a-InGaZnO₄ (low density, 5.53 g/cc), O atom (bonded to 1 In, 1 Ga and 2 Zn; 2.58 Å from the defect) at an O vacancy holding one H (charge +1; as H on metal; the missing O was bonded to 3 In and 1 Zn; nearest metals In at 1.8 Å, In at 2.5 Å, In at 2.8 Å, In at 2.9 Å and Zn at 3.0 Å) | LAK on r2SCAN geometries (remark: such values missed their lab check; a learned potential made the glass) | ¹⁷O quadrupolar coupling constant C_Q: 3.82 MHz
non-crystalline In–Ga–Zn oxide with [In]:[Ga]:[Zn] = 4:2:3, O atom (bonded to 3 In and 1 Zn; 3.21 Å from the defect) at an O vacancy (charge 0; the missing O was bonded to 3 In and 1 Zn; nearest metals In at 1.8 Å, Zn at 1.8 Å, In at 2.5 Å, In at 3.1 Å and Zn at 3.6 Å) | r2SCAN (remark: such values missed their lab check; a learned potential made the glass) | ¹⁷O quadrupolar coupling constant C_Q: -2.87 MHz | electric-field-gradient (EFG) asymmetry η: 0.47
In₂O₃ in the amorphous state, O atom (bonded to 3 In; 2.58 Å from the defect) at interstitial H (charge -1; as H on metal; nearest metals In at 2.0 Å, In at 2.0 Å, In at 2.6 Å, In at 2.8 Å and In at 3.4 Å) | r2SCAN (remark: such values missed their lab check; a learned potential made the glass; usually not the lowest form at this charge) | ¹⁷O quadrupolar coupling constant C_Q: 4.96 MHz | electric-field-gradient (EFG) asymmetry η: 0.56
non-crystalline In–Ga–Zn oxide with [In]:[Ga]:[Zn] = 2:2:1, O atom (bonded to 1 In, 1 Ga and 1 Zn at 1.83 to 2.11 Å), defect-free, quenched sample 8 | LAK on r2SCAN geometries (remark: such values missed their lab check; a learned potential made the glass) | ¹⁷O quadrupolar coupling constant C_Q: 3.05 MHz
non-crystalline In–Ga–Zn oxide with [In]:[Ga]:[Zn] = 5:1:3, O atom (bonded to 3 In and 1 Zn at 2.06 to 2.23 Å), defect-free, quenched sample 4 | HSE06 on r2SCAN geometries (remark: such values missed their lab check; a learned potential made the glass; the sign means little, as η is near 1) | ¹⁷O quadrupolar coupling constant C_Q: 1.25 MHz
amorphous In-Ga-Zn oxide (In:Ga:Zn = 5:1:6), O atom (bonded to 2 In and 2 Zn; 3.08 Å from the defect) at interstitial H (charge +1; as a hydroxyl; nearest metals Zn at 2.4 Å, Zn at 2.6 Å, In at 2.7 Å, In at 2.9 Å and Zn at 3.0 Å) | HSE06 on r2SCAN geometries (remark: such values missed their lab check; a learned potential made the glass) | ¹⁷O quadrupolar coupling constant C_Q: -0.37 MHz
non-crystalline In–Ga–Zn oxide with [In]:[Ga]:[Zn] = 2:1:1, O atom (bonded to 1 In and 2 Zn; to 2 In and 2 Zn without the defect; 3.18 Å from the defect) at an O vacancy (charge 0; the missing O was bonded to 2 In and 2 Zn; nearest metals In at 1.3 Å, In at 1.8 Å, Zn at 2.3 Å, Zn at 2.7 Å and Ga at 3.5 Å) | LAK on r2SCAN geometries (remark: such values missed their lab check; a learned potential made the glass; includes a lasting rearrangement of the glass; the sign means little, as η is near 1) | ¹⁷O quadrupolar coupling constant C_Q: 2.84 MHz
non-crystalline In–Ga–Zn oxide with [In]:[Ga]:[Zn] = 10:1:1, O atom (bonded to 2 In and 1 Ga; 3.60 Å from the defect) at an O vacancy holding one H (charge +1; as H on metal; the missing O was bonded to 3 In; nearest metals In at 2.1 Å, In at 2.2 Å, In at 2.3 Å, In at 3.5 Å and In at 3.8 Å) | LAK on r2SCAN geometries (remark: such values missed their lab check; a learned potential made the glass) | ¹⁷O quadrupolar coupling constant C_Q: 5.04 MHz